Simulation summary

Task: estimate the r2SCAN-L result for rhombohedral LaRhF$_6$ [No. 148].
Answer: sensitivity of ¹⁹F chemical shielding to volume expansion 0.89 ppm per % and max. ¹⁹F chemical shielding span (σ$_{33}$ − σ$_{11}$) 541 ppm

Q: What does r2SCAN-L give for hexagonal lanthanum fluoride [No. 194] (element: F)?
A: The sensitivity of ¹⁹F chemical shielding to volume expansion is 0.22 ppm per % and the max. ¹⁹F chemical shielding span (σ$_{33}$ − σ$_{11}$) is 160 ppm.

Task: estimate the r2SCAN-L result for rhombohedral lithium hexafluoroniobate [No. 148].
Answer: sensitivity of ¹⁹F chemical shielding to volume expansion 0.11 ppm per % and max. ¹⁹F chemical shielding span (σ$_{33}$ − σ$_{11}$) 388 ppm